DFT results

[r2SCAN+SOC] La3GeS2 [P-3m1]: electronic density of states near the Fermi level (within about 0.4 eV) = 0.427 states/eV per atom
[LDA] intermetallic MgPt6Ga [P4/mmm]: electronic density of states near the Fermi level (within about 0.4 eV) = 0.668 states/eV per atom
[r2SCAN+D3(BJ)] HfPt4Se10 (hafnium platinum selenide) [P-3m1], neutral Hf_Pt (site 1 of 2), supercell of 45 atoms: electronic density of states near the Fermi level (within about 0.4 eV) = 0.188 states/eV per atom
[HISS] Ti3VC2N2 [Cm], neutral B_i, supercell of 32 atoms: electronic density of states near the Fermi level (within about 0.4 eV) = 0.253 states/eV per atom
[r²SCAN] intermetallic IrNi6Cu3Ag2 [Immm]: electronic density of states near the Fermi level (within about 0.4 eV) = 0.941 states/eV per atom, spin polarization ratio near the Fermi energy = -51.46 %, largest local spin magnetic moment μ_spin = 0.757 Bohr magnetons
[HSE06] intermetallic NbCo5Al4 [P4/mmm], Cu_Co (site 2 of 3), 1-in-20 replacement: electronic density of states near the Fermi level (within about 0.4 eV) = 0.193 states/eV per atom
[HSE06] Sn3SbBi3 [P-1], Al_Sn (site 2 of 3), doped with 8.33% aluminum: electronic density of states near the Fermi level (within about 0.4 eV) = 0.436 states/eV per atom
[BEEF-vdW] Mo2FeB2 (molybdenum iron boride) [P4/mbm]: electronic density of states near the Fermi level (within about 0.4 eV) = 0.550 states/eV per atom, spin polarization ratio near the Fermi energy = -18.52 %, largest local spin magnetic moment μ_spin = 1.759 Bohr magnetons
[PBEsol] W2B [I4/mcm], Se substituting for B, 1 in 8: electronic density of states near the Fermi level (within about 0.4 eV) = 0.567 states/eV per atom
[PBEsol] LiCu3MnS4 (lithium copper manganese sulfide) [P-43m], neutral Cu_Mn, supercell of 36 atoms (remark: doubtful: the average over energy may be far from the value at the Fermi level itself, and can even change the other way): electronic density of states near the Fermi level (within about 0.4 eV) = 0.540 states/eV per atom, spin polarization ratio near the Fermi energy = 47.71 %
[TM] intermetallic Ti3Ta2NbRu6 [P4mm], neutral V_Ta (next to 8 Ru, 4 Ta and 2 Ti), supercell of 24 atoms: electronic density of states near the Fermi level (within about 0.4 eV) = 0.405 states/eV per atom
[HSE06] SrAu2Ge2 (strontium gold germanide) [Cmme], Al_Ge (4-fold site), 1-in-12 replacement: electronic density of states near the Fermi level (within about 0.4 eV) = 0.337 states/eV per atom